DFT results

With r²SCAN+rVV10, against HSE06's band edges, we obtain for interstitial H in Al3SbTe2 (P3m1) a donor depth below Ec of 0.76 eV, an acceptor level position above Ev of 0.52 eV, a depth of the deepest CTL from the closest band edge of 0.52 eV and a defect formation energy of interstitial hydrogen in the +1 charge state for EF at the top of the valence band of 0.44 eV.

Calculations on Ca_{Y} in Mg4Y5La3Te4Se12 (Pm, monoclinic) with r²SCAN, against HSE06's band edges yield a donor depth below Ec of 2.64 eV, an acceptor level position above Ev of 0.29 eV, a depth of the deepest CTL from the closest band edge of 0.29 eV, an E_peak of the acceptor emission of 1.97 eV and a classical capture barrier of 1.99 eV.

Calculations on interstitial H in Mg2Se3S (R-3) with r²SCAN, against HSE06's band edges yield a donor depth below Ec of 1.61 eV, an acceptor level position above Ev of 1.15 eV, a depth of the deepest CTL from the closest band edge of 1.15 eV and a ΔE_form(H_i, q = +1, EF = E_VBM) for a H2 gas reservoir of 0.30 eV.

With r²SCAN, against HSE06's band edges, we obtain for Si_{P} in Mg2KPTe (C2/m, monoclinic) a donor depth below Ec of 2.19 eV, an acceptor level position above Ev of 1.36 eV and a depth of the deepest CTL from the closest band edge of 1.36 eV.